Calculated properties

With harmonic transition-state theory on optB88-vdW//rev-vdW-DF2, we obtain for HCOOH* → HCOO* + H* on Cp-precovered Rh(111) (1.3 Cp/nm²) (1.57 nm² cell) (remark: the same calculation in rev-vdW-DF2 missed its lab check on clean surfaces' barriers) a log10 of the forward rate constant in s⁻¹ at 200 °C of 11.7, a log10 of the forward rate constant in s⁻¹ at 300 °C of 11.9, a log10 of the forward rate constant in s⁻¹ at 400 °C of 12.1 and a log10 of the reverse rate constant in s⁻¹ at 300 °C, per site at unit coverages of 5.0.

With LAK on r²SCAN geometries, we obtain for an In atom (bonded to 5 O at 2.10 to 2.25 Å) in amorphous In-Ga-Zn oxide (In:Ga:Zn = 3:2:1) (defect-free, quenched sample 7) (remark: such values missed their lab check, which had only other elements; a learned potential made the glass) a ¹¹⁵In C_Q of 243 MHz.